Computed values

| Crystal | Symmetry | System | Method | Remark | Formation energy with the Fermi level at midgap [eV] |
|---|---|---|---|---|---|
| barium ditelluride (BaTe2) | I4/mcm | Br dopant on a Te site, optimal growth conditions for forming the defect | r2SCAN+rVV10 with HSE06 band edges | - | 0.96 |
| 3R-molybdenum diselenide | - | As dopant on a Se site, 3a site at x = 0, y = 0, z = 0.42, growth conditions giving the lowest defect formation energy | r2SCAN+rVV10 with HSE06 band edges | - | 0.31 |
| AsBa2Li2Sb | P-6m2 | La dopant on a Ba site, optimal growth conditions for forming the defect | r2SCAN+rVV10 with HSE06 band edges | further charges may be stable | 0.09 |
| AgCuHgS4Si | I-4 | Li dopant on a Hg site, optimal growth conditions for forming the defect | r2SCAN with HSE06 band edges | - | 0.25 |